Calculations on MgAg$_2$SiTe$_4$ in Aem2 with DFT (PBEsol) yield a formation energy of -0.16 eV/atom.